the RPA on a reaction (on r²SCAN's orbitals, with some energies from r²SCAN) predicts that Ir3Pt3Zr2 (space group P4mm, no. 99) (remark: from its rivals) has an energy given off on taking up N2 by the RPA of 1.05 eV per molecule. the RPA on a reaction (on r²SCAN's orbitals) gives AuLaSn (space group P6_3mc, no. 186) (reaction: uptake_N2) an energy given off on taking up N2 by the RPA of 0.96 eV per molecule. the RPA on a reaction (on r²SCAN's orbitals, with some energies from r²SCAN) predicts that Mg3Sr4 (space group I4/mmm, no. 139) (remark: from its rivals and with the correction of another form of a product) has an energy given off on taking up N2 by the RPA of 4.08 eV per molecule. the RPA on a reaction (on r²SCAN's orbitals) gives SrTl2 (space group P6_3/mmc, no. 194) (reaction: uptake_N2) an energy given off on taking up N2 by the RPA of 0.28 eV per molecule. the RPA on a reaction (on r²SCAN's orbitals) gives SrHg (space group Pm-3m) (reaction: uptake_N2) an energy given off on taking up N2 by the RPA of 1.28 eV per molecule.